First-principles data

[DFT (PBE)] Pd3EuSi2 (P6/mmm, #191): E_f = -0.74 eV per atom
[r2SCAN+rVV10] Ga3CuGd (I4mm, #107): E_f = -0.55 eV per atom
[HSE06 hybrid DFT] Cs2VP2 (Ibam): calculated Eg (direct) = 0.66 eV, ρ_calc = 3.67 g/cm^3
[r2SCAN linear response, Monte Carlo] CuFeS2 (P41212): T_N (linear response) = 720 K; vs experimental value: CuFeS2 (chalcopyrite, I-42d): Néel temperature = 825 K
[PBEsol+DMFT at 600 K, paramagnetic] CrLuO3 (R-3, #148), double counting: following, kelvin: 600: Eg (DMFT, paramagnetic) = 3.1 eV, largest persistent on-site moment along one axis in the paramagnetic DMFT solution = 2.9 Bohr magnetons, largest instantaneous local magnetic moment along one axis from DMFT = 3.07 Bohr magnetons
[HSE06 hybrid DFT] BeLi2Se2 (P-4m2, #115): net magnetization = 0.00 μB per atom
[PBEsol, harmonic] Ga2Ca (P63/mmc, #194): minimum PBEsol ω_opt at Γ (< 0 if imaginary) = 110 1/cm, ω_max(Γ) (PBEsol, no NAC) = 238 1/cm, lowest cell-doubling zone-boundary phonon frequency from PBEsol (imaginary frequencies given as negative) = 73 1/cm, GGA-PBEsol frequency of the leading phonon instability (negative, 0 if absent) = 0 1/cm, maximum lattice vibrational frequency at the PBEsol level = 242 1/cm, mean vibrational frequency calculated with the PBEsol functional = 156 1/cm
[DFT (PBE)] Al2PtO4H (R-3m, #166): E_f = -2.10 eV per atom